Computed values

- rutile (TiO2), gold at the titanium position, magnetic moment 1 μB in charge state 0 and 0 μB in charge state -1, metastable configuration in charge states 0 and -1: HISS (remark: one charge is never the lowest (negative U); depends on the cell's size; a lower state was found; such values missed their lab check) relaxation energy in charge state 0, from the equilibrium geometry of charge state -1 1.01 eV, electron–phonon coupling strength (Huang–Rhys factor) in charge state 0, from the geometry of charge state -1 16, ħΩ (charge 0, 0/-1 configuration coordinate) 58 meV, relaxation energy in charge state -1, from the equilibrium geometry of charge state 0 0.99 eV, electron–phonon coupling strength (Huang–Rhys factor) in charge state -1, from the geometry of charge state 0 15, ħΩ (charge -1, 0/-1 configuration coordinate) 58 meV
- low quartz (SiO2), vacancy–zirconium complex (V_{O}–Zr_{Si}), total spin moment of 0 μB in the +2 charge state and 1 μB in the +1 charge state, with a metastable structure in the +2 charge state: r2SCAN (remark: one charge is never the lowest (negative U); such values missed their lab check) relaxation energy in charge state +2, from the equilibrium geometry of charge state +1 3.35 eV, relaxation energy in charge state +1, from the equilibrium geometry of charge state +2 1.56 eV
- cubic Y2O3, antimony at the yttrium position, Y site, CN = 6 (O), d_avg = 2.28 Å, M = 0 μB (q = 0), 1 μB (q = -1), metastable at q = -1: r2SCAN (remark: one charge is never the lowest (negative U); such values missed their lab check) relaxation energy in charge state 0, from the equilibrium geometry of charge state -1 1.72 eV, electron–phonon coupling strength (Huang–Rhys factor) in charge state 0, from the geometry of charge state -1 77, ħΩ (charge 0, 0/-1 configuration coordinate) 20 meV, ħΩ (charge -1, 0/-1 configuration coordinate) 19 meV
- β-Si3N4 (space group P63/m), oxygen–oxygen complex (O_{i}–O_{i}), total spin moment of 0 μB in the 0 charge state and 1 μB in the -1 charge state, with a metastable structure in the -1 charge state: HISS (remark: a lower electronic state was found; such values missed their lab check) relaxation energy in charge state 0, from the equilibrium geometry of charge state -1 1.46 eV, electron–phonon coupling strength (Huang–Rhys factor) in charge state 0, from the geometry of charge state -1 31, ħΩ (charge 0, 0/-1 configuration coordinate) 43 meV, relaxation energy in charge state -1, from the equilibrium geometry of charge state 0 1.45 eV, electron–phonon coupling strength (Huang–Rhys factor) in charge state -1, from the geometry of charge state 0 29, ħΩ (charge -1, 0/-1 configuration coordinate) 46 meV